Compound & Symmetry & Case & Method & Result \\
\hline
wurtzite GaN & P63mc & As on N's site next to Fe on Ga's site, charge 0, spin 5/2, about C3v symmetry, nucleus: Ga with 4 N at 1.93 to 1.97 Å, 2.89 Å from the atom with the most spin, mean of 3 alike & DD-PBE0 on HSE06 geometries & ⁶⁹Ga quadrupole coupling constant -7.85 MHz; Voronoi spin population of the atom 0.007 electrons \\
monoclinic Ga$_{2}$O$_{3}$ & - & Li replacing Ga paired with Ti replacing Ga, charge 0, spin 1/2, on the Ga site with 4 O at a mean 1.84 Å and the Ga site with 6 O at a mean 2.00 Å, about C1 symmetry, nucleus: Ga with 4 O at 1.82 to 1.89 Å, 1.89 Å from the atom with the most spin & HSE06 hybrid DFT & ⁶⁹Ga quadrupole coupling constant -23.8 MHz; EFG asymmetry (V$_{xx}$ − V$_{yy}$)/V$_{zz}$ 0.86; Voronoi spin population of the atom -0.006 electrons; N$_{s}$↑ − N$_{s}$↓ in the atom's PAW sphere -0.005 electrons; site-projected net spin of p character (PAW sphere) -0.010 electrons; d-projected spin magnetization within the atom's PAW sphere 0.005 electrons \\